DFT results

orthorhombic Ti5NbRh6 (Immm, #71)
functional: DFT (r2SCAN)
3d orbital population per Ti atom (occupied states): 2.8
barycentre of the filled part of the Ti 3d band referenced to the Fermi energy: -2.38 eV
4d orbital population per Nb atom (occupied states): 4.3
barycentre of the filled part of the Nb 4d band referenced to the Fermi energy: -2.09 eV
4d orbital population per Rh atom (occupied states): 8.3
barycentre of the filled part of the Rh 4d band referenced to the Fermi energy: -3.21 eV